DFT results

compound; symmetry; case; theory; net spin moment [μB/atom]; measured
AgCoSn₂O₆; C222; -; r2SCAN; 0.0; -
L12 FeNi₃; Pm3̄m; -; SCAN; 1.3; saturation moment per atom 1.2 μB (Cu3Au type, ordered, approximate)
TiVZrS₆; -; sheet; PBEsol; 0.1; -
Cr2VAs2I2; C2/m; +2.4% uniaxial strain along [001]; PBE; 1.3; -
iron arsenide; P6₃/mmc; -; rSCAN; 0.8; -
CrVS4; Imma; at 2 GPa; PBE; 0.4; -
Co2Tc2O7; I41/amd; -; r2SCAN; 0.0; -
TiCoNiAg; P4mm; -; PBE; 0.0; -